Computed values

a single Ni adatom on Cu(111) under 3% of biaxial tension was studied in r2SCAN+rVV10, where its minimum adatom–Cu distance in the ground-state adsorption geometry equals 2.34 Å, its height h at the preferred adsorption site, above the top atom of the clean surface equals 1.76 Å, its Bader charge in the most favourable adsorption site equals 0.08 e, its absolute value of the Hirshfeld-projected spin moment on the adatom, most stable site equals 1.09 μB and its ΔE(hcp − fcc) equals 0.014 eV.